Calculated properties

crystal, system, theory, remark, result
NH3* + Br* → NH2* + HBr* on Mo(111), -, harmonic transition-state theory on optB88-vdW//rev-vdW-DF2, the same calculation in rev-vdW-DF2 missed its lab check on barriers, "200 °C forward rate constant per site at unit coverages, log10(k/s⁻¹) -7.1; 300 °C forward rate constant per site at unit coverages, log10(k/s⁻¹) -3.7; 400 °C forward rate constant per site at unit coverages, log10(k/s⁻¹) -1.3; log10 of the reverse rate constant in s⁻¹ at 300 °C, per site at unit coverages 11.3"
α-cristobalite SiO2(101) surface with 4.9 single silanol groups per nm², "C atom (in C4H15HfN2O3Si; bonded to 3 H and N; C-N 1.47 Å; one of 3 alike) of the adsorbed product of the step Hf-O-H* + SiH(NMe2)3 → Hf-O-SiH(NMe2)2* + HNMe2 (earlier: HfCl4 binds at O-H and loses Cl as HCl, then H2O replaces the grafted group's Cl with OH, releasing HCl (three times)), coverage 0.61 per nm²", PBEsol ΔSCF on r²SCAN+rVV10 geometries, not checked against measurements; the product may have lower forms, "E_B(C 1s) − E_B(C 1s, C bonded to 3 H and N in gas-phase SiH(NMe2)3) 0.59 eV"
intermediate in the aqueous oxidation of the Si-Si bond of Si(OSiH3)2(SiH3)-SiH3 (a cluster model of silicon under its native oxide) by peracetic acid, "3 further explicit waters, etchant at 1 mol/L, multistep oxidation; at this point: adduct", ωB97M-V/SMD//B3LYP-D4, -, Wiberg bond index of the Si–Si bond to the leaving group 0.91; partial charge on the central Si from IAO population analysis 1.05 e; IAO-derived partial atomic charge on the Si being displaced 0.32 e
third transition state in the aqueous cleavage of the Ge-H bond of GeH3-H by OH⁻, "3 further explicit waters, etchant at 1 mol/L, associative path; at this point: H transfer", ωB97M-V/SMD//B3LYP-D4, -, partial charge on the central Ge from IAO population analysis 0.79 e; IAO-derived partial atomic charge on the H being displaced -0.51 e